Calculated properties

[r2SCAN + SOC] C30H32Cl2Cu2N6O2S2 (C2/m): valence spin splitting = 0.00 meV, valence spin splitting coefficient α = 0.00 eV Å, conduction spin splitting = 0.00 meV, conduction spin splitting coefficient α = 0.00 eV Å
[HSE06] Pb2NpS4 (Pbam): calculated band gap = 1.46 eV
[HSE06] Na3Ba(O2)4 (I4/mmm): calculated band gap = 0.00 eV
[HSE06] K3Ac3NpS8 (R-3m): calculated least direct gap = 3.04 eV